Computed values

Task: estimate the HSE result for ordered Sn$_{0.5}$Ge$_{0.25}$Si$_{0.25}$ in P-6m2, hexagonal.
Answer: computed smallest direct gap 0.426 eV